DFT results

Calculations on a (101)-oriented surface of AsBiO4 (#88) (top layer Bi, then O) with r2SCAN yield a perpendicular relaxation of the outermost bismuth atoms away from the slab's central plane of -0.21 Å.

Calculations on a (010)-oriented surface of CrF3K (#12) (top layer a half-occupied layer of K, then F) with r2SCAN+U yield a perpendicular relaxation of the outermost potassium atoms away from the slab's central plane of -0.41 Å.

With r2SCAN, we obtain for a (001)-oriented surface of Ba3Ga4Si2 (#12) (top layer Ga, then Ba and Si) a perpendicular relaxation of the outermost gallium atoms away from the slab's central plane of -0.21 Å.

With r2SCAN, we obtain for a (100)-oriented surface of Nb2P5 (#62) (top layer P, then P) a perpendicular relaxation of the outermost phosphorus atoms away from the slab's central plane of -0.05 Å.

Calculations on a (11-20)-oriented surface of CdCl6K4 (#167) (top layer 2 K, then 2 Cl) with r2SCAN+rVV10 yield a perpendicular relaxation of the outermost potassium atoms away from the slab's central plane of -0.27 Å.

With r2SCAN, we obtain for a (111)-oriented surface of L12 NbZn3 (#221) (top layer NbZn3, then NbZn3) a perpendicular relaxation of the outermost niobium atoms away from the slab's central plane of -0.06 Å and a perpendicular relaxation of the outermost zinc atoms away from the slab's central plane of -0.01 Å.

With r2SCAN, we obtain for a (100)-oriented surface of O4TmV (#141) (top layer O, then TmVO2) a perpendicular relaxation of the outermost oxygen atoms away from the slab's central plane of -0.06 Å.

With r2SCAN, we obtain for a (010)-oriented surface of AlC2Zr4 (#63) (top layer a half-occupied layer of Zr, then Zr) a perpendicular relaxation of the outermost zirconium atoms away from the slab's central plane of -0.32 Å.